First-principles data

| Compound | Space group | Case | Method | Remark | Result |
|---|---|---|---|---|---|
| CaZn2Sn2 | I4/mmm | (100) surface, 4.5 Å film | PBEsol | - | average DOS within approximately ±0.2 eV of the Fermi level 0.383 states/eV per atom |
| YB2C2 | I4/mcm | (101) surface, 8.5 Å film | TASK | - | average DOS within approximately ±0.2 eV of the Fermi level 0.150 states/eV per atom |
| BaInP | - | slab model of the (100) surface, ~8 Å thick, indexed on the ordered crystal's axes, outermost Ba replaced by Ca | WC | - | average DOS within approximately ±0.2 eV of the Fermi level 0.280 states/eV per atom |
| Au3Ga2Al | - | slab model of the (001) surface, approximately 10 Å in thickness, {001}-oriented in the parent tetragonal frame, copper in place of the outermost gold | r2SCAN | - | average DOS within approximately ±0.2 eV of the Fermi level 0.209 states/eV per atom |
| (10-10) hexagonal Hf2Mn3Ga surface | No. 194 | 12.7 Å thick | HSE06 | - | average DOS within approximately ±0.2 eV of the Fermi level 0.437 states/eV per atom; electron spin polarization in an energy window around E_F -13.96 %; largest on-site spin moment 4.268 μ_B |
| Zr3In | - | slab model of the (0001) surface, thickness ≈ 10 Å, Sn substituted for the outermost In | r2SCAN | - | average DOS within approximately ±0.2 eV of the Fermi level 1.206 states/eV per atom |
| CoAgAl2 | I-4m2 | (100) surface, 11.0 Å film | PBEsol | - | average DOS within approximately ±0.2 eV of the Fermi level 0.411 states/eV per atom |
| ZrMoN2 | Pnma | (010) surface, 6.1 Å film | r2SCAN | - | average DOS within approximately ±0.2 eV of the Fermi level 0.438 states/eV per atom |
| Co2Pt | - | slab model of the (001) surface, thickness ≈ 11 Å, Fe substituted for the outermost Co | LDA | - | average DOS within approximately ±0.2 eV of the Fermi level 1.236 states/eV per atom; largest on-site spin moment 2.854 μ_B |
| (110) orthorhombic ScZr2Co surface | No. 62 | 7.6 Å thick | HSE06 | - | average DOS within approximately ±0.2 eV of the Fermi level 0.854 states/eV per atom |
| (10-10) hexagonal Zr3Pt2PdZn3 surface | No. 189 | 12.4 Å thick | SOGGA | - | average DOS within approximately ±0.2 eV of the Fermi level 0.714 states/eV per atom |
| hexagonal RuAl6Si2 | No. 189 | - | PBEsol | - | average DOS within approximately ±0.2 eV of the Fermi level 0.290 states/eV per atom; shear modulus (VRH average) 60.49 GPa; Hill-averaged Young's modulus 152.8 GPa; elastic stiffness coefficient c11 208.1 GPa; elastic stiffness coefficient c12 68.85 GPa; elastic stiffness coefficient c13 65.81 GPa |
| CoAl2Si2 | C2/m | - | r2SCAN | - | average DOS within approximately ±0.2 eV of the Fermi level 0.271 states/eV per atom |
| MgIr2Zn6 | R-3m | (11-20) surface, 3.6 Å film | HSE06 | doubtful | average DOS within approximately ±0.2 eV of the Fermi level 0.319 states/eV per atom |
| ZrTiSn | - | slab model of the (001) surface, ~8 Å thick, indexed on the ordered crystal's axes, outermost Sn replaced by Pb | PBEsol | - | average DOS within approximately ±0.2 eV of the Fermi level 1.456 states/eV per atom |
| (101) tetragonal BaSr4Ca surface | No. 123 | 13.3 Å thick | LDA | - | average DOS within approximately ±0.2 eV of the Fermi level 1.401 states/eV per atom |
| (100) monoclinic Hf3ZnGa3 surface | No. 12 | 9.5 Å thick | HSE06 | - | average DOS within approximately ±0.2 eV of the Fermi level 0.436 states/eV per atom |
| Co2N | - | slab model of the (100) surface, ~8 Å thick | HSE06 | - | average DOS within approximately ±0.2 eV of the Fermi level 0.296 states/eV per atom |
| CoPt3Ni3 | - | slab model of the (010) surface, ~7 Å thick, indexed on the ordered crystal's axes, outermost Pt replaced by Au | HSE06 | - | average DOS within approximately ±0.2 eV of the Fermi level 0.310 states/eV per atom; electron spin polarization in an energy window around E_F -6.73 %; largest on-site spin moment 2.394 μ_B |
| (101) tetragonal Nb5S4 surface | No. 87 | 6.2 Å thick | AM05 | - | average DOS within approximately ±0.2 eV of the Fermi level 0.591 states/eV per atom |
| (001) monoclinic NiAu2Zn2 surface | No. 12 | 10.6 Å thick | LDA | - | average DOS within approximately ±0.2 eV of the Fermi level 0.435 states/eV per atom |
| (10-10) hexagonal CoSn surface | No. 194 | 13.3 Å thick | LDA | - | average DOS within approximately ±0.2 eV of the Fermi level 1.057 states/eV per atom |
| (11-20) hexagonal IrB3 surface | No. 187 | 8.7 Å thick | PBEsol | - | average DOS within approximately ±0.2 eV of the Fermi level 0.418 states/eV per atom |
| (100) monoclinic RhAu3Cu4 surface | No. 12 | 6.0 Å thick | HSE06 | doubtful | average DOS within approximately ±0.2 eV of the Fermi level 0.221 states/eV per atom |
| IrRhCo2 | I-4m2 | (100) surface, 5.4 Å film | vdW-DF-cx | - | average DOS within approximately ±0.2 eV of the Fermi level 2.014 states/eV per atom; electron spin polarization in an energy window around E_F -34.34 %; largest on-site spin moment 1.807 μ_B |
| (11-20) rhombohedral TaNbC2 surface | No. 160 | 6.2 Å thick | HSE12s+SOC | - | average DOS within approximately ±0.2 eV of the Fermi level 0.302 states/eV per atom |
| Rh4NiIn5 | P4/mmm | (110) surface, 8.8 Å film | LDA | - | average DOS within approximately ±0.2 eV of the Fermi level 0.565 states/eV per atom |
| Ti4TaMn | C2/m | - | PBEsol | - | average DOS within approximately ±0.2 eV of the Fermi level 0.973 states/eV per atom |
| (100) orthorhombic Ta2Si surface | No. 62 | 6.7 Å thick | r2SCAN | - | average DOS within approximately ±0.2 eV of the Fermi level 0.682 states/eV per atom |
| BaGa5 | - | slab model of the (10-10) surface, thickness ≈ 8 Å, Au substituted for the outermost Ga | PBEsol | doubtful | average DOS within approximately ±0.2 eV of the Fermi level 0.428 states/eV per atom |
| Ca4Mg | I4/m | (110) surface, 6.8 Å film | PBEsol | - | average DOS within approximately ±0.2 eV of the Fermi level 1.335 states/eV per atom |
| CaCuZnAl | R3m | (11-20) surface, 8.5 Å film | r2SCAN | - | average DOS within approximately ±0.2 eV of the Fermi level 0.457 states/eV per atom |